| Crystal | Space group | Theory | Mean interband ε2 from 800 to 2500 nm |
|---|---|---|---|
| YMo6Se8 | R-3 | r²SCAN | 3.8 |